Computed values

formula	symmetry	system	functional	result
CdCl6InTi	P312, no. 149	neutral chlorine vacancy defect, 27-atom cell	HSE06	calculated gap between the highest occupied and lowest unoccupied levels 0.199 eV; net spin magnetization integrated over the cell 4 μ_B; largest atomic spin magnetic moment 1.421 μ_B
I4K2Te	I4/mmm, no. 139	-	HSE06	lattice parameter a 8.381 Å; lattice parameter c 9.270 Å; mass density 3.639 g/cm3; ⟨dNN⟩ 3.187 Å; average distance from I to the nearest atom 2.957 Å
AuInLa3Mg2Pt2	Amm2, no. 38	neutral magnesium on the indium site, 36-atom cell, from the pure elements	r2SCAN	E_f 0.42 eV
PtTe2	P-3m1	Lu substituting for Pt, 1 in 9	TASK	N(E) within ~0.4 eV of EF 0.323 states/eV per atom
NbSe4V	C2/m, no. 12	-	rVV10	heat of formation -0.71 eV atom⁻¹
BaIn2Te4	I422	(100) surface, 8.5 Å film	r2SCAN	E_surf 0.19 J m-2
Al2Cu4ScZn	P4/mmm, no. 123	-	HSE12s	N(E) within ~0.4 eV of EF 0.286 states/eV per atom
Al5N4As	Cm	Si substituting for Al (next to 4 N), 1 in 15	PBEsol	energy of substitution 1.34 eV
Hf2NiP	P21/m	(010) surface, 5.3 Å film	HSE06	N(E) within ~0.2 eV of EF 0.744 states/eV per atom
AsS2Sc4Si	P2/m, no. 10	aluminum-for-silicon substitution, 1 in 4	r2SCAN	N(E) within ~0.4 eV of EF 0.298 states/eV per atom
I6KMnSb	P312, no. 149	(11-20)-oriented surface, 11.3 Å film	HSE06	magnetic moment 0.56 μB/atom
Li2Cd2Ag	P4/m	-	PBEsol	N(E) within ~0.4 eV of EF 0.310 states/eV per atom